DFT results

CdSSe4 [Pmn21, #31], -1.6% [100] uniaxial strain by LDA → conduction-band effective mass 0.29 m_e
WTiSi2 [Pmm2, #25], under biaxial strain of -1% in the (001) plane by PBE → average DOS within approximately ±0.2 eV of the Fermi level 0.417 states/eV per atom, avg. Fermi velocity vF 5.733 10⁵ m/s
CdZn5O6 [Amm2] by PBE+D3(BJ) → V/N 14 Å³/atom
2H-SiC [P63mc, #186] by MEAM (force field) → ΔE relative to Cm -285.2 meV atom⁻¹
NbS2, sheet by PBE → average DOS within approximately ±0.2 eV of the Fermi level 0.888 states/eV per atom, average in-plane Young's modulus of the sheet 88.38 N/m
InGaAlP3 [Cm], +1.5% biaxial strain in the (100) plane, other dimensions held by PBEsol → computed smallest direct gap 1.208 eV
NbSe2, sheet by r2SCAN → average DOS within approximately ±0.2 eV of the Fermi level 0.670 states/eV per atom, average in-plane Young's modulus of the sheet 74.48 N/m
ZrGeO4 [P-4m2], at 3 GPa by PBE → conduction-band effective mass 0.27 m_e
Li2SnN2 [P-3m1], +1% uniaxial strain along [0001] by PBEsol → static dielectric constant 17
Zr5Al2C3 [R-3m, #166] by PET-OMat-S (machine-learned potential) → bulk modulus K 130 GPa
AgSb2Au [Cmmm, #65], under an applied pressure of 1.5 GPa by PBE → computed band gap Eg 0.0 eV
CoAgTe4 [P2/m, #10], under biaxial strain of -0.75% in the (001) plane by rev-vdW-DF2 → unit-cell edge length a 5.166 Å, lattice parameter b 3.894 Å, unit-cell edge length c 7.352 Å, density 7.615 g/cm³, mean nearest-neighbour distance 2.598 Å, minimum first-shell distance around Co 2.543 Å